Computed values

compound  space group  system  theory  remark  directional harmonic mean hole mass ⟨1/mh*⟩⁻¹ [mₑ]
Cd3ZnTe2Se2  Cmm2, #35  [010] axis strained uniaxially by -0.75%  revPBE+D3  -  0.195
beta-Ge3N4  P63/m  -  PBEsol  doubtful  6.220